DFT results

Formula  Space group  System  Theory  Remark  Result  experimental value
W₃MoO₁₂  P4, no. 75  -1% axial strain in the [001] direction  GGA-PBE  -  V/N 13.7 Å³ per atom  -
CdSc2O4  Fd-3m  -  LDA  doubtful  hole eff. mass (directional harmonic avg.) 0.854 m₀  -
InAlSn₂O₆  R3, no. 146  biaxial ε_∥ = -0.5%, (0001) plane  LDA  -  average electron effective mass 1.50 m₀  -
Cu₂FeSnSe₄  I4̄2m, no. 121  -  r²SCAN  -  V/N 23.0 Å³ per atom  -
MgCdZnO₃  P3m1, no. 156  -1.5% axial strain in the [11̄00] direction  CHGNet 0.3.0 (machine-learned potential)  without LO-TO splitting  ω_max(Γ) 526 1/cm  -
Ga₂AlN₃  P3m1, no. 156  +1.5% axial strain in the [112̄0] direction  LDA  -  ⟨ε_⊥⟩ -0.387 %  -
Tl₂ZnCl₄  P2₁, no. 4  -  GGA-PBE  -  computed min. direct gap 3.992 eV  -
NbTi₃O₈  Pmm2, no. 25  -  r²SCAN  -  average DOS within approximately ±0.4 eV of the Fermi level 0.471 states/eV per atom  -
Ba₂VNbO₆  P4/mmm, no. 123  -1.5% axial strain in the [001] direction  GGA-PBEsol  -  net spin moment 0.15 μB per atom  -
Ni₆MnO₈  R3̄m, no. 166  biaxial ε_∥ = -0.5%, (0001) plane  GGA-PBE  doubtful  maximum local spin moment 2.762 Bohr magnetons; strain energy 0.440 meV atom⁻¹  -
Mg4Zn3O7  R-3m  +3% uniaxial strain along [1-100], other dimensions held  r²SCAN  -  average nearest-neighbor distance ⟨d_NN⟩ 2.122 Å; min. Zn–1NN distance 2.136 Å; longest Zn bond length in the first coordination shell 2.181 Å  -
Pb2ZrTiO6  P4mm  +1% uniaxial strain along [110], other dimensions held  CHGNet 0.3.0 (machine-learned potential)  -  strain energy 0.721 meV atom⁻¹; uniaxial tensile stress (negative in compression) 1.640 GPa  -
Mn₂VP₂O₉  I4cm, no. 108  -  PBE+U  -  lattice constant a 9.097 Å; lattice parameter c 9.730 Å  -
V2O3  R-3m  +1.6% biaxial strain in the (0001) plane  PET-MAD-S 1.6 (machine-learned potential)  -  strain energy 9.258 meV atom⁻¹; half-trace of the in-plane stress tensor (compression negative) 5.259 GPa  -
Zn₅S₄Se  R3m, no. 160  -  GGA-PBE  -  V/N 21.3 Å³ per atom  -
MgY₄ScOs₂  R3̄m, no. 166  -  PET-OMat-S (machine-learned potential)  -  ΔH_f -0.06 eV/atom  -
TaSi₂CGe₂  P3m1, no. 156  -  PET-MAD-S 1.6 (machine-learned potential)  -  ΔH_f 0.23 eV/atom  -
alpha-CsPbCl₃  -  -  SevenNet-0 (machine-learned potential)  without LO-TO splitting  ω_max(Γ) 105 1/cm  -
In2Ga3P5  R3m  -  PET-OMat-S+D3(BJ) (machine-learned potential)  -  compression modulus 73 GPa  -
TiO₂  Fd3̄m, no. 227  -  GGA-PBEsol  doubtful  hole eff. mass (directional harmonic avg.) 1.300 m₀  TiO2 (anatase, I41/amd): hole mass 0.8 m_e
K₂PbSnI₆  P4/mmm, no. 123  -  GGA-PBE  -  ΔH_f -0.98 eV/atom  -
LuAgSe2  P212121  +1.2% uniaxial strain along [100]  r²SCAN  -  lattice constant a 4.196 Å; b lattice parameter 6.790 Å; lattice parameter c 13.53 Å; mass density 7.597 g/cm³; average nearest-neighbor distance ⟨d_NN⟩ 2.736 Å; min. Se–1NN distance 2.708 Å  unstrained LuAgSe2 (orthorhombic, AgErSe2 type, P212121): density 7.64 g/cm³ (X-ray density)
Sc3InN4  C2/m  -1% biaxial strain in the (001) plane  PET-OMAD-S+D3(BJ) (machine-learned potential)  -  V/N 11.1 Å³ per atom  -
AsTaO₄  Cmmm, no. 65  initially P1̄  MACE-MPA-0+D3(BJ) (machine-learned potential)  -  energy difference ΔE with respect to the Cmmm phase 0.00 meV atom⁻¹  -